With optB86b-vdW, we obtain for rhombohedral InAl4P4As (R3m, #160) an average electron effective mass of 0.34 mₑ.